SbBN2 (space group No. 11) by r²SCAN+rVV10 (remark: doubtful) -> N(E) within ~0.2 eV of EF 0.079 states/eV per atom